Simulation summary

Ba3Bi2 (R-3c)
functional: MACE-MPA-0 (machine-learned potential)
elastic stiffness coefficient c44: 8.25 GPa
VRH Poisson's ratio: 0.326
longitudinal acoustic velocity (polycrystalline average): 2.287 km s⁻¹
aggregate shear-wave velocity VS: 1.162 km s⁻¹
θD from the mean sound velocity: 101.3 K

Y8S3 (R-3m)
functional: SevenNet-0 (machine-learned potential)
elastic stiffness coefficient c44: 12.79 GPa
VRH Poisson's ratio: 0.390
longitudinal acoustic velocity (polycrystalline average): 4.058 km s⁻¹
aggregate shear-wave velocity VS: 1.726 km s⁻¹
θD from the mean sound velocity: 193.7 K

Nb2LaNaO6 (P4/mmm)
functional: MACE-MPA-0 (machine-learned potential)
elastic stiffness coefficient c44: 29.36 GPa
VRH Poisson's ratio: 0.364
longitudinal acoustic velocity (polycrystalline average): 6.844 km s⁻¹
aggregate shear-wave velocity VS: 3.164 km s⁻¹
θD from the mean sound velocity: 448.3 K

AlCoSrO6 (P-31c)
functional: PET-OMat-S (machine-learned potential)
elastic stiffness coefficient c44: 41.36 GPa
VRH Poisson's ratio: 0.363
longitudinal acoustic velocity (polycrystalline average): 5.710 km s⁻¹
aggregate shear-wave velocity VS: 2.647 km s⁻¹
θD from the mean sound velocity: 379.3 K